With PBEsol+DMFT, we obtain for Y₂V₂O₇ [C2/m, no. 12] a calculated energy gap of 0.00 eV.

With RS-DDH+SOC, we obtain for neutral Vac_Se (site 3 of 6) in HgZn₅Se₆ [P1, no. 1] (24 atoms per supercell) a calculated largest gap near EF of 1.633 eV and a calculated energy gap between occupied and unoccupied states of 1.633 eV.

With r²SCAN, we obtain for ordered AlAs₀.₆Sb₀.₄(100) [Imm2, no. 44] (film 8.3 angstroms in thickness) a conduction band minimum below the vacuum level of 4.05 eV.

With r²SCAN-L, we obtain for a neutral Li-on-Y antisite in LiYF4 [I41/a] (24-atom cell) a total spin moment per cell of 2 Bohr magnetons and a maximum site-projected spin moment of 0.478 Bohr magnetons.

Calculations on Cd_Nb (4-fold site) in Nb₃Si₂ [P4/mbm, no. 127] (1 out of 18) with r²SCAN-L yield a substitution energy of 1.53 eV.

With r²SCAN, we obtain for Au₂PdSn [I4̄m2, no. 119] a cell volume per atom of 17.8 Å³ per atom.

Calculations on the (010) surface of Cs2AuCdO [P21/m] (9.7 Å film) with HSE yield a calculated smallest direct gap of 0.838 eV.

With HSE, we obtain for Al_Si in Hf₄SiN₂ [Cmcm, no. 63] (1 out of 4) a substitution energy of 1.09 eV.

With MVS, we obtain for neutral Vac_Al in CoAl₂F₉ [P3̄m1, no. 164] (36 atoms per supercell) a DOS within ~0.4 eV of EF of 0.317 states/eV per atom, a spin polarization around the Fermi energy of -89.56 %, a total spin moment per cell of 15 Bohr magnetons and a maximum site-projected spin moment of 3.510 Bohr magnetons.

With DD-r²SCANH, we obtain for neutral Vac_S (site 6 of 7) in Cd₅Zn₃S₇Se [P3m1, no. 156] (48 atoms per supercell) a calculated largest gap near EF of 2.191 eV and a calculated energy gap between occupied and unoccupied states of 2.191 eV.

With SG4, we obtain for W_Nb in SrNbIr₂Al [I4̄m2, no. 119] (1 out of 5) a substitution energy of 0.95 eV.

With r²SCAN, we obtain for the (001) surface of HfW2TiO8 [Immm] (10.3 Å film) a surface formation energy of 1.24 J/m².

With GGA-PBEsol, we obtain for neutral Scᵢ in ordered Sc₃Ga₀.₂₅Al₀.₇₅ [P4/mmm, no. 123] (32 atoms per supercell) a DOS within ~0.4 eV of EF of 1.195 states/eV per atom.

With optB88-vdW, we obtain for LaRh2O6 [P-31m] a magnetic moment per atom of 0.21 μB/atom.

Calculations on Si₈C₇Ge [F4̄3m, no. 216] with r²SCAN yield a unit cell dimension a of 9.031 angstrom.

With optB88-vdW, we obtain for ordered Hf₀.₅Zr₀.₅Si [Pmc2₁, no. 26] a DOS within ~0.4 eV of EF of 0.298 states/eV per atom.

Calculations on In_Cu in L12 PdCu₃ (1 out of 24) with r²SCAN yield a unit cell dimension a of 3.698 angstrom, a ⟨dNN⟩ (dopant site, 12-fold coordination) of 2.686 angstrom and a change in average atomic volume of 2.116 %.

With HSE12s, we obtain for V₂CoPd(110) [P4/mmm, no. 123] (film 3.7 angstroms in thickness) a DOS within ~0.2 eV of EF of 0.836 states/eV per atom.

With HISS, we obtain for neutral Vac_Pd in CaCoPdGe₂ [I4̄m2, no. 119] (25 atoms per supercell) a DOS within ~0.4 eV of EF of 0.323 states/eV per atom, a spin polarization around the Fermi energy of 5.84 %, a total spin moment per cell of 8.223 Bohr magnetons and a maximum site-projected spin moment of 1.904 Bohr magnetons.

With SevenNet-l3i5+D3(BJ) (machine-learned potential), we obtain for S substituting for O (4-fold site) in RbScSe2O6 [P63mc] (1 in 24) a substitution energy of 2.54 eV.

With r²SCAN+D3(BJ), we obtain for TiMoS4 [P-6m2] a unit cell dimension a of 3.243 angstrom and a c-axis lattice parameter of 12.14 angstrom.

With GGA-PBEsol, we obtain for the (110) surface of InGaAs2 [I-42d] (6.2 Å film) a surface formation energy of 0.65 J/m².

With PET-MAD-S 1.6 (machine-learned potential), we obtain for Mg₂Zn₂S₃Te [Cm, no. 8] (remark: without LO-TO splitting) a highest optical phonon frequency at Γ of 366 cm⁻¹.

Calculations on the (110) surface of YScPd2 [P4/mmm] (7.1 Å film) with LDA (remark: doubtful: it includes the strain energy of another functional's geometry) yield a surface formation energy of 1.27 J/m².

With rVV10, we obtain for Zr₂Sn₃Se₁₀ [C2/m, no. 12] a lowest zone-center optical phonon frequency (negative if imaginary) of 37.61 cm⁻¹.

With HSE, we obtain for Mn_Mo (site 1 of 2) in ordered NbW₀.₂₅Mo₀.₇₅ [P4/mmm, no. 123] (1 out of 12) a substitution energy of 1.82 eV.

Calculations on ZrCo₂Ni₄(101) [I4/mmm, no. 139] (film 3.7 angstroms in thickness) with AM05 yield a DOS within ~0.2 eV of EF of 1.267 states/eV per atom, a spin polarization around the Fermi energy of -64.96 % and a maximum site-projected spin moment of 1.608 Bohr magnetons.

With PBEsol+U, we obtain for the (001) surface of TiTaO4 [P2/c] (10.0 Å film) a magnetic moment per atom of 0.17 μB/atom.

Calculations on Pt₅Ag₆ [Cm, no. 8] with GGA-PBEsol yield a DOS within ~0.4 eV of EF of 0.556 states/eV per atom.

With r²SCAN, we obtain for the (010) surface of In2B2As3Sb [Cm] (5.6 Å film) a mean nearest-neighbour distance of 2.239 angstrom, a film thickness measured between the outermost atomic centers of 4.628 angstrom and a shortest interatomic contact of 2.026 angstrom.

Calculations on In_Tl (6-fold site) in Cs₂Tl₃Br₅ [C2/m, no. 12] (1 out of 9) with HSE (remark: doubtful: it includes the strain energy of another functional's geometry) yield a substitution energy of 0.50 eV.

Calculations on CsNiCl3-type RbCoCl₃(112̄0) (film 6.9 angstroms in thickness) with MACE-MPA-0 (machine-learned potential) yield a surface formation energy of 0.18 J/m².